Simulation summary

Task: estimate the GFN1-xTB (tight binding) result for SnSi2 [I4/mmm].
Answer: E − E(Pm) 90.41 meV per atom